Simulation summary

At the rMGGAC level, YHCl2 in #194 (under uniaxial strain of +1% in the [1-100] direction) shows an average electron effective mass of 1.31 m₀.
At the BLYP level, Ba2Al2P2O in #139 (fixed Ba2Sc2P2O cell) shows an average DOS within approximately ±0.2 eV of the Fermi level of 0.338 states/eV per atom.
Measurements on AgNbO3 (phase not stated) find a density of 6.8 g/cm³ (theoretical (X-ray) density). At the GGA-PBEsol level, AgNbO3 in #12 shows a crystal density of 5.797 g/cm^3, an average nearest-neighbor distance ⟨dNN⟩ of 1.941 angstrom, an a of 9.505 angstrom, a lattice parameter c of 7.168 angstrom, a β angle of the conventional unit cell of 93.10 degrees and a mean distance between the silver site and the 2 closest atoms of 2.084 angstrom.
At the r2SCAN meta-GGA level, Bi3Sb2Se2 in #12 (fixed Bi3Sb2Te2 cell) shows an average nearest-neighbor distance ⟨dNN⟩ of 2.876 angstrom and a mean distance between the selenium site and the 5 closest atoms of 3.255 angstrom.
According to r2SCAN meta-GGA, CaLaIr4As4 in #123 (+3% (001) biaxial strain) has an average DOS within approximately ±0.2 eV of the Fermi level of 0.535 states/eV per atom, a ΔE vs. the undeformed cell of 23.24 meV atom⁻¹ and a mean biaxial stress (tension positive) of 6.113 GPa.
At the r2SCAN meta-GGA level, Y3PS2 in C2/c shows a V/N of 21.7 Å³/atom.
At the PET-OMat-S (machine-learned potential) level, Co3Ru7 in C2/m shows a shear modulus (VRH average) of 154.0 GPa, a Young's modulus (Voigt–Reuss–Hill average) of 387.3 GPa, an isotropic Poisson ratio (VRH) of 0.258, a polycrystalline P-wave velocity of 6.421 km/s, a transverse sound velocity vt of the polycrystalline aggregate of 3.668 km/s and a θD from the mean sound velocity of 518.4 K.
At the PBEsol+SOC level, RuGe in #191 shows an average DOS within approximately ±0.2 eV of the Fermi level of 1.266 states/eV per atom.
At the r2SCAN meta-GGA level, CuFeBr2I2 in #1 ((001) in-plane biaxial strain of +2%, no out-of-plane cell relaxation) (remark: doubtful: two programs disagree under PBEsol) shows an average electron effective mass of 5.20 m₀.
At the r²SCAN0 level, TiSi2O6 in #21 (under 5 GPa pressure) shows a calculated energy band gap of 7.35 eV.
According to DFT-LDA, AuAg6 in #166 (under 2.5 GPa pressure) has a calculated energy band gap of 0.00 eV.
At the PET-OMat-S (machine-learned potential) level, PbZn4Se2Te3 in I-4m2 shows a V/N of 30.0 Å³/atom.
At the PET-OMat-S+D3(BJ) (machine-learned potential) level, SbS in #164 (-1% (0001) biaxial strain) shows a V/N of 24.8 Å³/atom.
At the GGA-PBEsol level, ordered Rb1.5Li0.5AgBi in #6 (remark: without LO-TO splitting) shows a highest optical phonon frequency at Γ of 205 1/cm.
According to GGA-PBEsol, Sn4Zn3PbSe2Te6 in #6 has a mean distance between the zinc site and the 6 closest atoms of 3.033 angstrom.
According to HSE06 hybrid DFT, ordered Zn0.5Hg0.5S0.5Se0.5 in #156 ((10-10) in-plane biaxial strain of -4.5%, no out-of-plane cell relaxation) has an average electron effective mass of 0.12 m₀.
At the MACE-MPA-0 (machine-learned potential) level, Co7Pd in #187 (+1% (10-10) biaxial strain) shows a V/N of 11.7 Å³/atom.
According to GGA-PBEsol, Ba8Cu3Au3Zn2 in #42 (Fmm2 site ordering, fraction of unlike pairs = 25%) has a heat of formation of -0.29 eV atom⁻¹.
At the HSE06 hybrid DFT level, UNiCu4 in F-43m (remark: doubtful) shows an average electron effective mass of 4.86 m₀.
According to sX-LDA, Pb6SSe4Te in #156 has a calculated direct band gap of 0.624 eV.
At the HSE06 hybrid DFT level, Ni5Au in P4/mmm (remark: doubtful) shows a V/N of 12.4 Å³/atom.
At the ωB97X level, TiRuAl2 in F-43m (+1.5% biaxial strain in the (111) plane) shows a calculated direct band gap of 4.455 eV.
At the CHGNet 0.3.0 (machine-learned potential) level, Au2InGa2 in #194 (under uniaxial strain of +2% in the [0001] direction) shows a V/N of 21.1 Å³/atom.
At the SevenNet-l3i5 (machine-learned potential) level, Nb2Ti3V4 in #164 (remark: doubtful: it relaxed to a cell whose proportions differ from the given one's by over 8%) shows a bulk modulus of 144 GPa.